Calculated properties

r2SCAN meta-GGA run on Co2Ni [P-3m1] finished: magnetization M = 1.4 μB/atom
HSEsol run on RbCrF6 [R-3], biaxial ε∥ = -1.2%, (0001) plane finished: magnetization M = 0.1 μB/atom